Calculated properties

Calculations on La2PdPt3Ga3Al3 (P3m1) with PET-MAD-S 1.6 (machine-learned potential) yield a formation energy of -1.0 eV per atom.

With PBE+D3(BJ), we obtain for SiGe3N4O2 (P1) a mean electron effective mass of 0.40 electron masses.

Calculations on a (101)-oriented indium monotelluride surface (I4/mcm, #140) (film thickness 8.1 Å) with GGA-PBEsol yield a surface energy of 0.4 J/m².

With GGA-PBE, we obtain for a (001)-oriented rutile tungsten dioxide surface (film thickness 4.1 Å) a mean distance to the nearest neighbour of 1.963 Å, a distance between the film's outermost nuclei of 2.567 Å and a shortest distance between two atoms of 1.957 Å.

Calculations on a chlorine substitutional on sulfur (site 5 of 5) in Mo4S5Se3 (Pm, #6) (20% Cl-doped) with rev-vdW-DF2 yield a calculated widest gap near the Fermi level of 0.276 eV and a calculated gap between filled and empty levels of 0.000 eV.

Calculations on a neutral vacant beryllium site in CdBeSi2P4 (I-4, #82) (supercell of 32 atoms) with WC (remark: doubtful: the moment doesn't fit the electron count, so bands are partly filled on this k-mesh) yield a net spin moment of the cell of 0.876 μB and a largest spin moment on one atom of 0.059 μB.

Calculations on a (110)-oriented B3 aluminum arsenide surface (film thickness 8.1 Å) with GGA-PBE yield an ionization potential of 5.4 eV. When AlAs (F-43m) is measured, the ionisation energy is 6 eV.

With GGA-PBEsol, we obtain for a (111)-oriented cubic silver(I) oxide surface (film thickness 5.4 Å) a mean distance to the nearest neighbour of 2.045 Å, a distance between the film's outermost nuclei of 4.168 Å and a shortest distance between two atoms of 2.018 Å.